DFT results

optB88-vdW predicts that intermetallic AgInGa$_{2}$ in Pmm2, No. 25 (same cell size and shape as AgInSn$_{2}$) (remark: doubtful) has a density of states within about 0.2 eV of the Fermi level of 0.524 states/eV per atom and a mean Fermi velocity of 7.055 10⁵ m/s.

HSE06 predicts that infinite-layer CaCuO$_{2}$ (+2% [100] uniaxial strain) has a density of states within about 0.2 eV of the Fermi level of 0.141 states/eV per atom, an energy relative to the unstrained cell of 2.543 meV/atom and a uniaxial stress, positive in tension of 3.482 GPa.

PBEsol predicts that WC-type RuB ((11$\bar{2}$0)-plane biaxial strain: +3.6%, cell clamped out of plane) has a density of states within about 0.2 eV of the Fermi level of 0.294 states/eV per atom, a mean Fermi velocity of 6.210 10⁵ m/s, an energy relative to the unstrained cell of 61.50 meV/atom and a mean in-plane stress, positive in tension of 25.34 GPa.

PBEsol+SOC gives intermetallic Zr$_{2}$CrFe$_{3}$ in R$\bar{3}$m, No. 166 (remark: not the ground state) a density of states within about 0.2 eV of the Fermi level of 1.212 states/eV per atom and a largest orbital moment on one atom, in size of 0.047 μB.

PBEsol predicts that NiFe5 in P2/m (remark: doubtful) has a density of states within about 0.2 eV of the Fermi level of 1.292 states/eV per atom, a spin polarisation near the Fermi level of 9.90 %, a shear modulus (Hill average) of 138.3 GPa, a Young's modulus (Hill average) of 341.6 GPa, a largest spin moment on one atom of 1.969 μB and a Poisson's ratio (Hill average) of 0.235.

TM gives LuNiF$_{6}$ (lutetium nickel fluoride) in R$\bar{3}$, No. 148 (same cell size and shape as LuRhF$_{6}$) a density of states within about 0.2 eV of the Fermi level of 0.456 states/eV per atom, a spin polarisation near the Fermi level of 100 % and a largest spin moment on one atom of 0.929 μB.

optPBE-vdW gives Mo2CuRh in I4/mmm (on the lattice of Mo2IrRh) a density of states within about 0.2 eV of the Fermi level of 1.353 states/eV per atom and a mean Fermi velocity of 2.793 10⁵ m/s.

WC predicts that Heusler ZrNi2Ga in Fm-3m has a density of states within about 0.2 eV of the Fermi level of 0.796 states/eV per atom and a mean Fermi velocity of 3.252 10⁵ m/s.

PBEsol+SOC gives ScTiO (scandium titanium oxide) in P4/nmm, No. 129 a density of states within about 0.2 eV of the Fermi level of 0.769 states/eV per atom.

HSE06 predicts that intermetallic CdAgBi in P6$_{3}$mc, No. 186 has a density of states within about 0.2 eV of the Fermi level of 0.309 states/eV per atom, an elastic constant C11 of 61.54 GPa, an elastic constant C12 of 66.86 GPa, an elastic constant C13 of 41.25 GPa, an elastic constant C33 of 65.23 GPa and an elastic constant C44 of 9.31 GPa.

r2SCAN+rVV10 predicts that MoIr4Al3 in P4/mmm has a density of states within about 0.2 eV of the Fermi level of 0.659 states/eV per atom.

TM gives TiHf$_{2}$CN$_{2}$ in I4mm, No. 107 a density of states within about 0.2 eV of the Fermi level of 0.314 states/eV per atom.